La3Sn7 intermetallic in #65 | DFT-PBE | density: 7.19 g/cm³ | energy above competing phases: 0 meV/atom | cohesive energy: 4.13 eV/atom | states at Fermi level: 0.54 per eV per atom
Pb3AlF9·H2O in #2 | r2SCAN+rVV10 | density: 6.89 g/cm³ | energy above competing phases: -8 meV/atom | cohesive energy: 4.44 eV/atom
ordered Rb0.5Na0.5MnO2 in #59 | r2SCAN+rVV10 | density: 4.72 g/cm³ | cohesive energy: 4.54 eV/atom
β-MgCl2 in P-3m1 | vdW-DF3-opt2 | density: 2.40 g/cm³ | energy above competing phases: -983 meV/atom; vs experiment: MgCl2 (hexagonal, R-3m): density 2.325 g/cm³ (observed)
B2 InRh | DFT-r2SCAN | density: 10.99 g/cm³ | energy above competing phases: -149 meV/atom | cohesive energy: 4.44 eV/atom | states at Fermi level: 0.64 per eV per atom
LiCuNiF5 (lithium copper nickel fluoride) in #15 | r2SCAN+U | density: 3.63 g/cm³ | energy above competing phases: 61 meV/atom
TiVMoB7 (titanium vanadium molybdenum boride) in #166 | DFT-r2SCAN | density: 5.45 g/cm³ | energy above competing phases: 15 meV/atom | cohesive energy: 6.52 eV/atom | states at Fermi level: 0.29 per eV per atom
HfTaMoRe3 intermetallic in #164 | DFT-r2SCAN | density: 16.60 g/cm³ | energy above competing phases: 162 meV/atom | cohesive energy: 7.32 eV/atom | states at Fermi level: 0.81 per eV per atom
IrZnGa intermetallic in #43 | DFT-r2SCAN | density: 13.01 g/cm³ | cohesive energy: 4.21 eV/atom | states at Fermi level: 0.095 per eV per atom
ordered ScIn0.75Ga0.25 in #139 | DFT-PBE | density: 5.66 g/cm³ | cohesive energy: 3.71 eV/atom | states at Fermi level: 0.63 per eV per atom
LiNiSe2 (lithium nickel selenide) in #164 | r2SCAN+rVV10 | density: 5.48 g/cm³ | energy above competing phases: 67 meV/atom | cohesive energy: 3.68 eV/atom | states at Fermi level: 0.38 per eV per atom
ZnSnP2 in P-4m2 | r2SCAN+rVV10 | density: 4.57 g/cm³ | cohesive energy: 3.32 eV/atom; vs experiment: ZnSnP2 (chalcopyrite, I-42d): density 4.527 g/cm³ (X-ray)
ScHfAl4 in F-43m | DFT-r2SCAN | density: 5.25 g/cm³ | energy above competing phases: 6 meV/atom | cohesive energy: 4.64 eV/atom | states at Fermi level: 0.30 per eV per atom
Ta2O3 (tantalum oxide) in #148 | DFT-r2SCAN | density: 10.00 g/cm³ | energy above competing phases: 17 meV/atom | cohesive energy: 7.48 eV/atom
Li8Pb3 intermetallic in #166 | DFT-PBE | density: 5.33 g/cm³ | energy above competing phases: -2 meV/atom | cohesive energy: 2.30 eV/atom | states at Fermi level: 0.22 per eV per atom
YbBe2 intermetallic in #227 | DFT-r2SCAN | density: 7.26 g/cm³ | energy above competing phases: 225 meV/atom | cohesive energy: 3.10 eV/atom | states at Fermi level: 0.86 per eV per atom
MgMnFe2As2 (magnesium manganese iron arsenide) in #99 | DFT-r2SCAN | density: 6.15 g/cm³ | energy above competing phases: 36 meV/atom | cohesive energy: 3.69 eV/atom | states at Fermi level: 0.06 per eV per atom
elpasolite Rb2NaAlF6 in Fm-3m | DFT-r2SCAN | density: 3.93 g/cm³ | energy above competing phases: -53 meV/atom | cohesive energy: 4.60 eV/atom
TiCo2Be intermetallic in #225 | DFT-PBEsol | density: 6.90 g/cm³ | states at Fermi level: 0.13 per eV per atom
Tl2InAlTe4 in I-42m | r2SCAN+rVV10 | density: 6.89 g/cm³ | energy above competing phases: 3 meV/atom | cohesive energy: 3.15 eV/atom
SrCeN2 (strontium cerium nitride) in #166 | DFT-r2SCAN | density: 6.04 g/cm³ | energy above competing phases: 111 meV/atom | cohesive energy: 5.12 eV/atom
WNBr3 in P21/m | r2SCAN+rVV10 | density: 5.17 g/cm³ | cohesive energy: 4.07 eV/atom
UPS in P4/nmm | DFT-PBEsol | density: 9.35 g/cm³ | states at Fermi level: 1.89 per eV per atom
Pb4O3Br2 in #132 | DFT-PBE | density: 7.70 g/cm³ | energy above competing phases: 55 meV/atom | cohesive energy: 3.71 eV/atom
manganous iodide in #58 | r2SCAN+U+rVV10 | density: 5.09 g/cm³; vs experiment: MnI2 (CdI2 type, P-3m1): density 5.01 g/cm³ (from X-ray lattice parameters, X-ray diffraction)
LiV4O5 (lithium vanadium oxide) in #87 | r2SCAN+U | density: 5.08 g/cm³ | energy above competing phases: 0 meV/atom | states at Fermi level: 0.40 per eV per atom
Fe2PO4Cl in #70 | r2SCAN+U | density: 3.74 g/cm³ | energy above competing phases: 133 meV/atom
ordered CaBr0.5Cl1.5 in #5 | r2SCAN+rVV10 | density: 2.71 g/cm³ | cohesive energy: 4.29 eV/atom
BaLu2O4 in Cmcm | DFT-r2SCAN | density: 8.72 g/cm³ | energy above competing phases: 45 meV/atom | cohesive energy: 6.68 eV/atom
Mn4O3F4 in #43 | r2SCAN+U | density: 4.44 g/cm³ | energy above competing phases: 126 meV/atom
LiCa2Ge (lithium calcium germanide) in #225 | DFT-r2SCAN | density: 2.71 g/cm³ | energy above competing phases: 94 meV/atom | cohesive energy: 2.85 eV/atom | states at Fermi level: 0.46 per eV per atom
YPdAgGe2 (yttrium palladium silver germanide) in #119 | DFT-r2SCAN | density: 7.93 g/cm³ | energy above competing phases: 34 meV/atom | cohesive energy: 4.38 eV/atom | states at Fermi level: 0.30 per eV per atom